Simulation summary

With r²SCAN, we obtain for the 3C-SiC(001)/CoSi$_2$ interface a specific interfacial energy of 2.08 J m-2. With r2SCAN+rVV10 with HSE06 band edges, we obtain for TbAs(100) deposited on La$_4$Ti$_3$O$_{12}$(0001) (remark: this method failed a lab check: a barrier's change between two metals on one substrate; 4f levels left out) an E$_c$ − E$_F$ at the interface of 0.49 eV and an E$_F$ − E$_v$ at the interface of 4.01 eV.